Computed values

optB88-vdW gives tetragonal Ba2CaScSb2 in No. 115 a compression modulus of 27 GPa.
SevenNet-l3i5 (machine-learned potential) gives tetragonal Ag2CuPbTe4 in No. 121 an elastic tensor component C44 of 10.61 GPa, a polycrystalline Poisson's ratio ν (Hill average) of 0.404, an isotropic aggregate VP of 2.502 km/s, an isotropic aggregate VS of 1.005 km/s and a Debye temperature derived from elastic moduli of 105.7 K.
HSE06 predicts that rhombohedral BaPdHgGa in No. 160 has a Debye temperature derived from elastic moduli of 159.5 K.
HSE06+D3(BJ) predicts that monoclinic Zr2SnS6 in No. 12 has a formation energy of -1.41 eV per atom.